{"compound": "amorphous Si₄₄N₆₂H₂₆ (a model of SiN:H at 20 at.% H concentration)", "system": "one N2 molecule, at one cell's lowest site, centred 2.13 Å from the nearest atom of the undisturbed glass, closest contact N to H 2.11 Å", "method": "rev-vdW-DF2 on r2SCAN+rVV10 geometries", "remark": "not checked against measurements; the glass is a bond-switching model; for the intact gas, which may also react with the glass", "ΔE_sol (free gas → dissolved state, negative if exothermic) [eV]": 0.54}
{"compound": "niobium nitride Nb₂N", "space_group": "P3̄1m", "system": "copper on the nitrogen site (Cu_N), the lowest of the inequivalent sites", "method": "RPBE on r2SCAN geometries", "remark": "not checked against measurements", "solution energy of Cu relative to bulk Cu and N₂ [eV]": 5.47}
{"compound": "HfO₂ (amorphous)", "system": "one He atom, at one cell's lowest site, centred 2.57 Å from the nearest atom of the undisturbed glass, closest contact He to O 2.60 Å", "method": "r2SCAN+rVV10", "remark": "not checked against measurements; a learned potential made the glass", "ΔE_sol (free gas → dissolved state, negative if exothermic) [eV]": 0.07, "zero-point energy (ZPE) contribution to the energy of solution [eV]": 0.04}
{"compound": "an extra In atom in hydrogenated amorphous silicon nitride (SiN:H) with 20% H", "system": "charge +1, Fermi level at mid-gap, mean over cells' lowest sites", "method": "r2SCAN+rVV10 on r2SCAN geometries", "remark": "not checked against measurements; the glass is a bond-switching model; the guest binds to a flaw of the glass in some cells", "solution energy referenced to bulk In [eV]": 1.14, "dissolution energy with respect to a free In atom [eV]": -1.51}
{"compound": "Al₃O₃N (amorphous)", "system": "one He atom, at one cell's lowest site, centred 2.54 Å from the nearest atom of the undisturbed glass, closest contact He to O 2.57 Å", "method": "r2SCAN+rVV10", "remark": "not checked against measurements; a learned potential made the glass", "ΔE_sol (free gas → dissolved state, negative if exothermic) [eV]": 0.10, "zero-point energy (ZPE) contribution to the energy of solution [eV]": 0.04}
{"compound": "Al-Sc compound Al₃Sc", "space_group": "Pm3̄m", "system": "molybdenum on the scandium site (Mo_Sc), rich limits set by the pure elements or spontaneous vacancies, ignoring other compounds", "method": "optB86b-vdW on r2SCAN geometries", "remark": "not checked against measurements", "solution energy of Mo under Al-rich conditions, relative to bulk Mo [eV]": -0.17, "solution energy of Mo under Sc-rich conditions, relative to bulk Mo [eV]": 1.75}
{"compound": "IrSi", "space_group": "Pnma", "system": "C trapped at a vacancy of Si, C next to 4 Ir, including the vacancy's formation, C taken from diamond, removed Si referred to the pure element", "method": "r2SCAN+rVV10 on rescaled r2SCAN geometries", "remark": "not checked against measurements", "solution energy without ZPE correction [eV]": 4.23}
{"compound": "interstitially incorporated Bi in amorphous SiO₂", "system": "charge +3, Fermi level at mid-gap, mean over cells' lowest sites", "method": "r²SCAN", "remark": "not checked against measurements; a learned potential made the glass", "solution energy referenced to bulk Bi [eV]": 6.88, "dissolution energy with respect to a free Bi atom [eV]": 4.60}
{"compound": "titanium silicide Ti₅Si₃", "space_group": "P6₃/mcm", "system": "interstitial nickel atom (Niᵢ)", "method": "RPBE on r2SCAN geometries", "remark": "not checked against measurements; a lower electronic state may exist", "solution energy of Ni relative to bulk Ni [eV]": 0.47}
{"compound": "added La atom in a-SiN:H (H content 20 at.%)", "system": "charge +3, Fermi level at mid-gap, mean over cells' lowest sites", "method": "HSE06 on r2SCAN geometries", "remark": "not checked against measurements; the glass is a bond-switching model; the guest binds to a flaw of the glass in some cells", "dissolution energy with respect to a free La atom [eV]": -4.69}
{"compound": "Ti₂CN", "space_group": "I4₁/amd", "system": "interstitial silver atom (Agᵢ), an ordered alloy", "method": "PBEsol on r2SCAN geometries", "remark": "not checked against measurements; it pushes an atom of C off its site", "solution energy of Ag relative to bulk Ag [eV]": 10.50}
{"compound": "interstitially incorporated Si in amorphous Ti₃₅Al₁₅N₅₀", "system": "relaxed from the largest voids, mean over sites", "method": "RPBE on r2SCAN geometries", "remark": "not checked against measurements; a learned potential made the glass", "solution energy referenced to bulk Si [eV]": 0.79}